In2PdPt2Ti3Zn (No. 38), neutral antisite Zn on the Ti sublattice (ZnTi) (site 2 of 2), relative to the pure elements, supercell of 27 atoms by r²SCAN -> formation energy 1.14 eV